First-principles data

According to RPBE on r²SCAN geometries, Pt on Os's site at the I2 stacking fault on (0001) in osmium (Os) (No. 194) (remark: not checked against measurements; the reference site may not be converged) has an E$_{seg}$ at the site nearest the fault plane, negative for binding of -0.451 eV.

At the ωB97X-D3(BJ) level, the gas-phase abstraction reaction of Ta(CH$_{3}$)$_{3}$Cl$_{2}$ with CF$_{3}$ to give Ta(CH$_{2}$)(CH$_{3}$)$_{2}$Cl$_{2}$ and CHF$_{3}$ shows an entropy of reaction at 298 K and 1 bar of 11.7 J/(mol K) and a zero-point energy correction to the reaction enthalpy of 0.1 kJ/mol.